- Rh(acac)(cod) adsorbed on Rh(211) precovered with 7.9 NH per nm², 1.78 nm² cell, acac: acetylacetonate, cod: 1,5-cyclooctadiene: r²SCAN+rVV10//rev-vdW-DF2 (remark: the same calculation in rev-vdW-DF2 missed its lab check on clean surfaces; the slab's lower magnetic state isn't used) adsorption energy ΔE_ads (exothermic negative) -1.63 eV
- HfZrO4 in Pc, monoclinic, Si-for-Hf substitution neighboring a Si-for-Hf substitution (SiHf–SiHf), polar orthorhombic phase, Hf and Zr in alternate (001) planes, charge -1, spin 1/2, about C1 symmetry, nucleus: Hf with 7 O at 2.04 to 2.33 Å, 3.53 Å from the atom with the most spin: DD-PBE0 on HSE06 geometries (remark: hardly checked against measurements for such a metal; this charge is never the stable one; the isotropic part lacks core polarization) ¹⁷⁷Hf isotropic hyperfine parameter a_iso 7.67 MHz, axial part (A∥ − A_iso)/2 of the ¹⁷⁷Hf hyperfine tensor -0.36 MHz
- hydroxylated monoclinic ZrO2(-111) carrying 2.3 on-top (terminal) OH, 2.3 bridging OH and 2.3 H2O per square nanometre, etch step HBr(g) → Br (on 1 Zr) + H (on 1 O) (HBr splitting its H-Br bond, starting over Zr and O), in-plane cell area of 1.33 nm²: r²SCAN+rVV10 bromine–hydrogen separation in the transition state for the bond that breaks 1.43 Å, lower limit on the imaginary-mode frequency ν_i at the saddle point 275 cm^-1
- a bilayer of PtSSe (S-Pt-Se from the bottom) on GaS in AbbA CaB stacking, sites lettered from the bottom, anions in capitals, strained to a common lattice: rev-vdW-DF2 (remark: not checked against measurements) valence band edge referenced to the upper vacuum level -5.399 eV, vacuum-aligned CBM (top-side vacuum reference) -4.291 eV
- (0001)-oriented AlN with three-quarters of a monolayer of fluorine atoms, referenced to the topmost aluminum layer, surface F atom (bonded to Al; 0.1 Å below the adsorbate-free surface's top heavy atom; one of 4 alike) beside intact adsorbed H2S, surface concentration Γ = 1.00 nm⁻²: r²SCAN ΔSCF on r²SCAN+rVV10 geometries (remark: its lab check passed, but had no case like this; the slab has an unscreened polarization field; the slab's own field lowers the top's lines by roughly 0.55 eV against the substrate's; a bond of the surface opens) F 1s BE (vs. E_vac of the adsorbate-free surface, one-point calibration to experiment) 690.61 eV
- aqueous cleavage of the Si-O bond of SiF-O at a corner of the cube Si8O12, whose other corners bear H (a cluster model of SiO2) by OH⁻, 3 additional explicit water molecules, 1 M etchant, associative mechanism: ωB97M-V/SMD//B3LYP-D4 (remark: this method missed its lab check) electronic energy ΔE of the prereaction complex referenced to the free reactants -23.4 kJ mol⁻¹, ΔE‡_el (separated reactants → TS1, Si-O bond formation) -13.0 kJ mol⁻¹, relative electronic energy of the adduct intermediate (separated reactants set to zero) -115.2 kJ mol⁻¹, E_el(TS2, Si–O cleavage) − E_el(separated reactants) -73.0 kJ mol⁻¹, ΔE_elec of the product complex vs. separated reactants -103.3 kJ mol⁻¹
- CC(O)CHC(C)O* → CCCHC(C)O* + O* on Al/Cu-terminated η2-CuAl(001) (axes b < c < a): rev-vdW-DF2 (remark: the surface itself rearranges) C-O bond length in the transition state (breaking bond) 1.90 Å, modulus of the imaginary harmonic frequency of the transition structure on a rigid slab 373 cm^-1, Q_ads^TS (Bader, net) -4.80 e, ZPE correction to E_a,fwd -0.06 eV
- bare InP(110), N atom (bonded to 3 H, and to In of the surface) of intact adsorbed NH3, coverage 0.68 per nm²: r²SCAN ΔSCF on r²SCAN+rVV10 geometries (remark: its lab check passed, but had no case like this) N 1s BE (vs. E_vac of the adsorbate-free surface, one-point calibration to experiment) 405.14 eV